Q: What does DFT-r2SCAN give for an InNb6Sb(210) slab (Pm-3)?
A: The electron work function is 4.03 eV.

Q: What does DFT-r2SCAN give for a β-dicalcium silicate(10-1) slab?
A: The ionization energy is 6.10 eV.

Task: estimate the DFT-r2SCAN result for CaGa4O8Sr (Imm2).
Answer: G 42 GPa and modulus of elasticity 110 GPa

Task: estimate the DFT-r2SCAN result for alpha-zinc pyrovanadate (remark: without LO-TO splitting).
Answer: highest phonon wavenumber at q = 0 (without LO–TO splitting) 979 cm^-1